ordered Zr<sub>0.2</sub>Ti<sub>0.8</sub>N (Immm, orthorhombic) was studied in PBE, where its electronic DOS in a window of about ±0.4 eV centered on the Fermi energy equals 0.429 states/eV per atom.

HfSnSe<sub>2</sub>Te<sub>2</sub> (Pm, monoclinic) was studied in rev-vdW-DF2, where its electronic DOS in a window of about ±0.4 eV centered on the Fermi energy equals 0.300 states/eV per atom.